When the reaction HCl* → Cl* + H* on Al-terminated θ-CuAl2(001) precovered with 9.6 Cl per nm² (1.46 nm² cell) is calculated with rev-vdW-DF2 (remark: this method missed its lab check on clean surfaces' barriers; the layer has a lower arrangement that the search missed; the surface itself rearranges; may include a further rebuilding of the surface; any barrier to entering the layer is left out), the TS energy vs. gas-phase reactant is 0.26 eV.